First-principles data

When tetragonal BaTe3(001) covered by tetragonal BiOCl(001) is calculated with r²SCAN+rVV10 with HSE06 band edges, the valence band discontinuity ΔE_v (positive if higher in BiOCl) is -1.86 eV and the conduction band discontinuity ΔE_c (positive if higher in BiOCl) is 0.121 eV.

When ZrTa2GaC2 (20-21) (space group #194) is calculated with r²SCAN, the surface energy is 2.21 J m-2.

When Im-3m Fe(110) on Fm-3m NaCl(100), fit 2 is calculated with r²SCAN+rVV10 (remark: this method failed a lab check: work of separation), the separation work is 0.477 J m-2.

We ran r²SCAN+rVV10 on rhombohedral NaHoS2(10-14) covered by cubic ZnS(110) and found that its separation work is 0.752 J m-2, its shortest nearest-neighbour distance across the interface is 2.44 angstrom and its interface dipole barrier is 1.39 eV.

When Ruddlesden-Popper Ba2ZrS4(001) covered by rock-salt KF(100) is calculated with r²SCAN+rVV10, the separation work is 0.359 J m-2, the shortest nearest-neighbour distance across the interface is 2.65 angstrom and the interface dipole barrier is -1.53 eV.

We ran r²SCAN+rVV10 with HSE06 band edges on cubic KMnF3(110) covered by cubic CdS(110), lattice match 2 and found that its valence band discontinuity ΔE_v (positive if higher in CdS) is 0.336 eV and its conduction band discontinuity ΔE_c (positive if higher in CdS) is -2.63 eV.

When P42/mnm GeO2(100) on P213 FeSi(100) is calculated with r²SCAN+rVV10, the separation work is 1.87 J m-2, the shortest nearest-neighbour distance across the interface is 1.65 angstrom and the interface dipole barrier is 1.44 eV.

We ran r²SCAN+rVV10 on Fm-3m CdO(100) on R-3c Al2O3(0001) and found that its separation work is 1.81 J m-2, its shortest nearest-neighbour distance across the interface is 1.77 angstrom and its interface dipole barrier is -0.216 eV.